DFT results

r2SCAN+rVV10 run on pristine Ru(0001), bis(ethylcyclopentadienyl)ruthenium adsorbed on a full inhibitor layer of 1-hexyne (bound by BuCCH → C6H9* + ½ H2; 6.3 per nm²), 1.57 nm² cell (remark: not checked against measurements) finished: molecular adsorption energy, E(surface + molecule) − E(surface) − E(molecule) = -0.60 eV
r2SCAN molecular dynamics run on clean Si(100)-p(2×2) with buckled dimers, one impact of a neutral 50 eV Ar atom, incident at 55° from the normal, on a line that passes 0.80 Å from Si at the top and 1.31 Å from Si 1.4 Å below the top, slab at 0 K, depths below the host's highest atom, negative above it (remark: one trajectory, not a mean) finished: projectile kinetic energy E_k at time 23.5 fs = 24.01 eV, projectile kinetic energy E_k at time 30.1 fs = 23.30 eV, projectile kinetic energy E_k at time 49 fs = 21.39 eV, projectile kinetic energy E_k at time 68.2 fs = 21.87 eV, projectile kinetic energy E_k at time 93.7 fs = 21.22 eV, projectile kinetic energy E_k at time 112.8 fs = 21.93 eV
harmonic transition-state theory on rev-vdW-DF2 run on surface decomposition of SiClOH* to SiOH* + Cl* on the Si termination of tetragonal-phase MoSi2(112) (remark: this method missed its lab check on barriers; the surface itself rearranges; a lower minimum than the products' lies just after the saddle) finished: log10 of the reverse rate constant in s⁻¹ at 300 °C, per site at unit coverages = 8.0
scalar-relativistic r2SCAN run on isolated neutral Mg–Mg atom pair, lowest electronic state found, relative to the separate atoms (remark: not checked against measurements) finished: interatomic potential energy U(r) at r = 0.1 Å = 10771.6 eV, interatomic potential energy U(r) at r = 0.125 Å = 7567.3 eV, interatomic potential energy U(r) at r = 0.15 Å = 5596.6 eV, interatomic potential energy U(r) at r = 0.2 Å = 3345.8 eV, interatomic potential energy U(r) at r = 0.25 Å = 2125.3 eV, interatomic potential energy U(r) at r = 0.3 Å = 1408.4 eV
HSE06 hybrid DFT run on H at an interstitial site in amorphous In-Ga oxide (In:Ga = 1:5 at. ratio) (remark: a learned potential made the glass; not checked against measurements) finished: SD over sites of the lowest one-hop proton transfer barrier to another O, charge state +1 = 0.36 eV
ωB97M-V/SMD//B3LYP-D4 with 12 explicit outer waters run on [Hg(H2O)6]²⁺ + NH2OH ⇌ [Hg(NH2OH)(H2O)5]²⁺ + H2O in water, ligand, in any protonation state: hydroxylamine (remark: this method missed its lab check; the method's mean absolute error on like measurements is 1.8 log units) finished: log K for binding at 25 °C = 5.7, standard reaction Gibbs energy at 25 °C = -32.7 kJ mol⁻¹
ωB97M-V/SMD//B3LYP-D4 run on the second intermediate in the aqueous cleavage of the Si-O bond of Si(OSiH3)F2-OSiH3 (a cluster model of SiO2) by water (helped by H3PO4), 3 further explicit waters, etchant at 1 mol/L, associative path; at this point: adduct finished: Si-O Wiberg bond order (bond to the leaving group) = 0.67, IAO charge on the central Si atom = 1.94 e, leaving-oxygen IAO charge = -1.00 e
r2SCAN on r2SCAN+rVV10 geometries run on α-cristobalite SiO2(101) with 4.9 single silanols per nm², Cl atom (in Cl3HOW; bonded to W; accepting an H bond from O) of the adsorbed product of the step O-WCl4* + H2O → O-WCl3(OH)* + HCl (earlier: WCl5 binds at O-H and loses Cl as HCl), coverage 0.61 per nm² (remark: the product may have lower forms) finished: Bader effective charge of chlorine in the ground state = -0.60 e, net Bader charge of the core-ionized chlorine atom, core-hole charge included = 0.06 e, screening electrons gained by the adsorbate with the core hole (Bader count, which overstates charge transfer) = 0.15